Calculated properties

(2×1)-reconstructed Ge(100) carrying one H on every dimer atom and 4.7 adsorbed HCl/nm², reaction HCl(g) → HCl(surface, split or whole), 1.28 nm² cell
functional: RPBE//r2SCAN+rVV10
remark: r2SCAN+rVV10 missed its lab check on metals; a rebuilt layer, which a real surface needn't reach
mean reaction energy (from zero up to this coverage): -0.12 eV
mean reaction energy (from 3.1 per nm² up to this coverage): -0.18 eV

unsupported (110) slab of rutile SnO2 (space group P42/mnm) containing 4 cation layers, 2×1 cell, with 1 × (O replaced by 2 Cl) on each face per 43 Å² cell
functional: r2SCAN on r2SCAN+rVV10 geometries
remark: not checked against measurements
surface energy (mean of both faces, relative to the crystal and free HCl and H2O at 0 K): 0.51 J/m2
energy relative to the bulk rutile (P42/mnm) phase and free HCl and H2O at 0 K: 171.4 meV per cation
energy change from the bare film (per O replaced by 2 Cl, taking up HCl and giving off H2O, negative if favorable): -2.127 eV
magnitude of the difference between its faces' vacuum levels: 0.00 eV

clean (10-10) surface of β-Si3N4, Cl atom (bonded to Si, and to Si of the surface) of intact adsorbed SiH2Cl2, coverage 0.76 per nm²
functional: PBEsol ΔSCF on r2SCAN+rVV10 geometries
remark: not checked against measurements; at best metastable, as a reacted form is lower
core-level Cl 2p3/2 binding-energy shift (relative to Cl bonded to Si in gaseous SiH2Cl2): 0.23 eV

near-interfacial V_O center in the Al2O3 (amorphous)/β-Ga2O3(-201) stack, 1.1 Å into the β-Ga2O3 from interface 1, at a site bonded to 3 Ga
functional: TASK
remark: one site in one model; not converged with the cell's size; the same calculation in HSE06 missed its lab check
transition level above valence band of β-Ga2O3 (+2/0): 1.57 eV